Computed values

We ran GGA-PBE on the (101) surface of PdSi [P4/nmm] (11.3 Å film) and found that its E$_{surf}$ is 1.32 J m-2.
When the rock-salt MgSe(110) surface (7.8 Å thin film) is calculated with LAK (remark: doubtful: it includes the strain energy of another functional's geometry), the E$_{surf}$ is 0.68 J m-2.